With DFT (r2SCAN), we obtain for Pd2Bi (space group Cmc2_1, orthorhombic) a colour CIELAB (L*) of 81, a colour CIELAB (a*) of 1, a colour CIELAB (b*) of 5 and a colour CIELAB (C*) of 5.
Calculations on Pt5ZnAs (space group P4/mmm, tetragonal) with DFT (r2SCAN) yield an electrons per atom (filled shells, Pt 5d) of 9.0, a band centre from the Fermi level (filled shells, Pt 5d) of -3.19 eV, an electrons per atom (filled shells, Zn 3d) of 10, a band centre from the Fermi level (filled shells, Zn 3d) of -6.95 eV, an electrons per atom (filled shells, As 4s) of 1.6 and a band centre from the Fermi level (filled shells, As 4s) of -12.58 eV.
With r²SCAN+rVV10, we obtain for VO3 (space group C2/m, monoclinic) a bulk over shear modulus of 1.89, a longitudinal sound speed of 4.68 km/s, a transverse sound speed of 2.60 km/s, a mean sound speed of 2.90 km/s, a Debye temperature of 362 K and a minimum lattice thermal conductivity of 0.96 W/(m K).
Calculations on Cu2PdAl (space group F-43m) with DFT (r2SCAN) yield a permittivity at 633 nm (ε1) of -9.7 and a permittivity at 633 nm (ε2) of 2.4.
With DFT (r2SCAN), we obtain for MgZr(SO4)3 (space group R3c, rhombohedral) a hole mass (in the ab plane) of 8.0 m_e and a hole mass (along c) of 12 m_e.
Calculations on CaLaZn2Ga2 (space group P-3m1, trigonal) with DFT (r2SCAN) yield a mean Bader charge (Ca) of 1.39 e, a mean Bader charge (La) of 1.41 e, a mean Bader charge (Zn) of -0.51 e and a mean Bader charge (Ga) of -0.89 e.
With DFT (r2SCAN), we obtain for Ni5MnSe8 (space group F-43m, cubic) a shear modulus of 27.1 GPa, a Young's modulus of 72.9 GPa, a Poisson ratio of 0.34, a density of 6.28 g/cm³, a hydrostatic bulk modulus of 77.6 GPa and a universal anisotropy index of 0.17.
With DFT (r2SCAN), we obtain for Y3NiAu (space group C2/m, monoclinic) a magnetisation of 0.033 T and a spin polarisation at Fermi level of 10 %.
With r²SCAN+U+rVV10, we obtain for K2Ag2NiCl6 (space group C2/m) a volume of 27.9 Å³/atom.
Calculations on Y3Au7Ge4 (space group C2/m, monoclinic) with DFT (r2SCAN) yield a unscreened plasma energy of free electrons of 3.47 eV, a least unscreened plasma energy over polarisations of 2.92 eV, a lowest plasmon of 13.07 eV, a sunlight absorbed by an opaque piece of 43 %, a daylight through a 10 nm film of 21 % and a width of hyperbolic range of 0.00 eV.
With DFT (r2SCAN), we obtain for La2PtSn2 (space group C2/m, monoclinic) a colour CIELAB (L*) of 75, a colour CIELAB (a*) of 0.00, a colour CIELAB (b*) of 2 and a colour CIELAB (C*) of 2.
With DFT (r2SCAN), we obtain for Zr3Ir2CuAl3 (space group P-62m, hexagonal) a states at Fermi level with spin-orbit coupling of 0.31 per eV per atom and a cohesive energy with spin-orbit coupling of 5.73 eV/atom.
With DFT (r2SCAN), we obtain for ScZrSn (space group P4/nmm, tetragonal) a permittivity at 633 nm (ε1) of 4.5 and a permittivity at 633 nm (ε2) of 24.
Calculations on Sc3Te (space group Pnma, orthorhombic) with DFT (r2SCAN) yield a states at the Fermi level of 0.39 per eV per atom.
With r²SCAN+rVV10, we obtain for RbCu2Br2Cl (space group Cmcm, orthorhombic) a field gradient Vzz (Rb) of 2.75 ×10²¹ V/m², a field gradient's asymmetry (Rb) of 0.05, a quadrupole coupling size (Rb) of 8.89 MHz, a highest NQR line (Rb) of 4.45 MHz, a field gradient Vzz (Cu) of 2.87 ×10²¹ V/m² and a field gradient's asymmetry (Cu) of 0.80.
With DFT (r2SCAN), we obtain for TiNb4Sn (space group Cmmm, orthorhombic) a states at Fermi level with spin-orbit coupling of 0.67 per eV per atom.
Calculations on RbHgF4 (space group C2/c, monoclinic) with r²SCAN shifted to the HSE06 gap yield a refractive index at long wavelengths of 1.67, an electronic permittivity of 2.80, a refractive index at 589 nm of 1.77, a birefringence at long wavelengths of 0.119, a birefringence at 589 nm of 0.183 and an onset of direct absorption at 1 per μm of 2.27 eV.
Calculations on CaHfN2 (space group R-3m) with r²SCAN with spin–orbit coupling yield a valence spin splitting of 0.00 meV, a valence spin splitting coefficient α of 0.00 eV Å, a conduction spin splitting of 0.00 meV and a conduction spin splitting coefficient α of 0.00 eV Å.
With DFT (r2SCAN), we obtain for NiRh3 (space group Pmmm, orthorhombic) an interband ε2 (0.5 eV) of 163, an interband ε2 (0.75 eV) of 121, an interband ε2 (1 eV) of 92, an interband ε2 (1.25 eV) of 63, an interband ε2 (1.5 eV) of 51 and an interband ε2 (2 eV) of 29.
With DFT (r2SCAN), we obtain for Mn2Pd3Pt (space group Cmmm, orthorhombic) a nearest neighbours (Mn–Pd) of 2.70 Å, a nearest neighbours (Mn–Pt) of 2.74 Å and a nearest neighbours (Pd–Pd) of 2.74 Å.
Calculations on Pd7InBi2 (space group I4/mmm, tetragonal) with DFT (r2SCAN) yield a field gradient Vzz (In) of -1.94 ×10²¹ V/m², a field gradient's asymmetry (In) of 0.00, a quadrupole coupling size (In) of 36.2 MHz, a highest NQR line (In) of 6.03 MHz, a field gradient Vzz (Bi) of -28.5 ×10²¹ V/m² and a field gradient's asymmetry (Bi) of 0.00.
With DFT (r2SCAN), we obtain for Hf6NiTe2 (space group P-62m, hexagonal) a volume of 20.4 Å³/atom.
With r²SCAN+rVV10, we obtain for Rb3TlCe3Se8 (space group R-3m, rhombohedral) a site moments (Ce) of 0.64 μB.
Calculations on LaMg6Zn4 (space group P-6m2, hexagonal) with DFT (r2SCAN) yield a formation energy of -0.18 eV/atom.
With r²SCAN+U, we obtain for Cs2Mn3PuF12 (space group C2/m, monoclinic) a magnetisation of 0.68 T and a spin polarisation at Fermi level of 100 %.
With DFT (r2SCAN), we obtain for Y2PdGa (space group P4/mmm, tetragonal) a colour CIELAB (L*) of 78, a colour CIELAB (a*) of -1, a colour CIELAB (b*) of 8 and a colour CIELAB (C*) of 8.
Calculations on SrLaAuSn (space group F-43m, cubic) with DFT (r2SCAN) yield a mean Bader charge (Sr) of 1.35 e, a mean Bader charge (La) of 1.48 e, a mean Bader charge (Au) of -1.25 e and a mean Bader charge (Sn) of -1.58 e.
Calculations on Ca3Se2S (space group P-3m1) with r²SCAN+rVV10 yield a volume of 24.8 Å³/atom.
With DFT (r2SCAN), we obtain for Fe2MnAl (space group I4mm, tetragonal) a field gradient Vzz (Al) of -0.57 ×10²¹ V/m², a field gradient's asymmetry (Al) of 0.00, a quadrupole coupling size (Al) of 2.02 MHz and a highest NQR line (Al) of 0.605 MHz.
With DFT (r2SCAN), we obtain for Nb5MoMn4 (space group P4/mmm, tetragonal) an interband ε2 (0.5 eV) of 30, an interband ε2 (0.75 eV) of 22, an interband ε2 (1 eV) of 27, an interband ε2 (1.25 eV) of 36, an interband ε2 (1.5 eV) of 45 and an interband ε2 (2 eV) of 42.
Calculations on struvite-type TlMgAsO4·6H2O with r²SCAN+rVV10 yield an electrons per atom (filled shells, As 4s) of 0.5, a band centre from the valence band top (filled shells, As 4s) of -7.92 eV, an electrons per atom (filled shells, As 4p) of 1.2, a band centre from the valence band top (filled shells, As 4p) of -3.88 eV, an electrons per atom (filled shells, O 2p) of 5.0 and a band centre from the valence band top (filled shells, O 2p) of -2.88 eV.
With DFT (r2SCAN), we obtain for Ag2P2O7 (space group C2/c, monoclinic) an effective density of valence states at 300 K of 1.7e+20 per cm³, a distance to the next valence band of its spin of 0.11 eV and a distance to the valence top of the other spin of 0.06 eV.